PBEsol on r2SCAN geometries gives interstitial Sr in amorphous Si<sub>2</sub>N<sub>2</sub>O (mean over cells' lowest sites) (remark: not checked against measurements; a learned potential made the glass; the guest binds to a flaw of the glass in some cells) a transition level above valence band (+2/0) of 1.47 eV.

optB88-vdW//rev-vdW-DF2 predicts that CHOH adsorbed on Ru(0001) precovered with 3.1 Me-amd per nm² (1.59 nm² cell, Me-amd: N,N'-dimethylacetamidinate) (remark: the same calculation in rev-vdW-DF2 missed its lab check on clean surfaces; an adsorbed state may be short-lived; the clean surface's cell may differ in width) has a change in adsorption energy from the clean surface (positive if weaker) of 0.30 eV.

HSE06 on r2SCAN+rVV10 geometries predicts that Mg-doped polar orthorhombic Hf<sub>0.5</sub>Zr<sub>0.5</sub>O<sub>2</sub> (Pca2₁) with Mg on 6.25% of cation sites and charge-compensating vacancies on 3.12% of O sites ((111) film at 0% biaxial strain, one quasi-random Hf15Zr15Mg2O62 cell, uniform polarization reversal through the tetragonal structure) (remark: not checked against measurements; the tetragonal structure is distorted) has a switching barrier of 33.3 meV per formula unit.

transition-state theory on rev-vdW-DF2//r2SCAN+rVV10 gives the reaction GeH3SiH3(g) → GeH3* + SiH3* (dissociative adsorption) at neighbouring atoms of two dimers in one row (bare Si and bare Si) on otherwise hydrogen-terminated Si(001) 2x1 surface (2.36 nm² cell) (remark: r2SCAN+rVV10 missed its lab check on barriers) a log10 of the rate of crossing the barrier in s⁻¹ (from the gas at 1 Torr, per free site, 400 °C) of 3.5, a log10 of the rate of crossing the barrier in s⁻¹ (from the gas at 1 Torr, per free site, 600 °C) of 3.0, a log10 of the rate of crossing the barrier in s⁻¹ (from the gas at 1 Torr, per free site, 800 °C) of 2.7, a log10 of the rate of crossing the barrier in s⁻¹ (from the gas at 1 Torr, per free site, 1000 °C) of 2.6, a log10 of the rate constant of crossing the barrier in s⁻¹ (from the adsorbed state, 400 °C) of 10.4 and a log10 of the rate constant of crossing the barrier in s⁻¹ (from the adsorbed state, 600 °C) of 10.8.

DD-PBE0 on HSE06 geometries gives an interstitial fluorine atom adjacent to a lithium-on-zinc substitution in IGZO (InGaZnO<sub>4</sub>) (P2/m) (Ga and Zn ordered in rows, charge -1, spin 1/2, about C1 symmetry, nucleus: Ga with 1 F at 1.87 Å and 5 O at 1.90 to 2.14 Å, 2.14 Å from the atom with the most spin) (remark: the isotropic part lacks core polarization) an isotropic ⁶⁹Ga hyperfine coupling a of -40.3 MHz and an axial ⁶⁹Ga hyperfine coupling b (A∥ = a + 2b) of 0.80 MHz.

r2SCAN+rVV10 + transition-state theory with a kT/h prefactor predicts that a Ga dangling bond (backed by three N) near the interface of SiO2 on the polar faces of GaN (0.7 Å into the GaN from interface 1, the Ga face, (0001), of GaN against SiO2, total charge 0, reaction: among the atoms of Ga-H + H′2, a step that breaks Ga-O, Ga-H and H-H and forms Ga-H and H-H) (remark: one path at one site in one model; a more direct path may be much lower; not checked against measurements) has a log10 of the zero-point-corrected forward rate per second (at 125 °C) of 2.0 and a log10 of the zero-point-corrected forward rate per second (at 400 °C) of 6.7.

rev-vdW-DF2//r2SCAN+rVV10 gives the reaction SnCl4(g) → SnCl3* + Cl* (dissociative adsorption; SnCl3 goes to the Ge rest atom and Cl to the Ge adatom) at an adatom and the nearest rest atom (bare Ge and bare Ge) on clean germanium (111) surface with a 2×2 array of adatoms (1.66 nm² cell) (remark: r2SCAN+rVV10 missed its lab check on barriers) an activation barrier (from the adsorbed state) of 0.03 eV, a transition-state energy (relative to the separated reactants) of -1.07 eV and a reverse barrier of 0.75 eV.

r2SCAN+rVV10//rev-vdW-DF2 gives the surface step NH_ads → H_ads + N_ads on D0_23-ZrAl<sub>3</sub>(110) (Al-terminated) (remark: the same calculation in rev-vdW-DF2 missed its lab check) an activation barrier from the adsorbed reactant of 1.55 eV.